According to r²SCAN-L, Ni7Ag (No. 225) has a mean atomic volume of 11.6 Å3/atom.
According to r²SCAN, germanium diphosphide (No. 205) has a mean atomic volume of 17.7 Å3/atom.
According to HSE, L12 PtPd3 has a mean atomic volume of 14.9 Å3/atom.
According to DFT-LDA, Ti5Pb (No. 65) has a mean atomic volume of 17.0 Å3/atom.
At the HSE level, RuPtGa2 (No. 123) shows a mean atomic volume of 13.9 Å3/atom.
At the r²SCAN level, CsZnAlF6 (P312) shows a mean atomic volume of 16.9 Å3/atom.
According to r²SCAN, CsRbLi4Cl6 (No. 12) has a mean atomic volume of 23.8 Å3/atom.
According to r²SCANh, Ag2InGaTe4 (No. 82) has a mean atomic volume of 32.2 Å3/atom.